First-principles data

DFT (PBEsol) predicts that BiBa2ScO6 (P4/mmm, #123) (biaxially strained by +1.5% in the (001) plane) has a unit cell dimension a of 4.273 Å, a unit-cell parameter c of 8.319 Å, a crystallographic density D_x of 6.827 g/cc, an average nearest-neighbor distance ⟨d_NN⟩ of 2.253 Å, a shortest O–X distance (X in the first shell) of 2.057 Å and a maximum distance from O to its first-shell neighbors of 2.137 Å.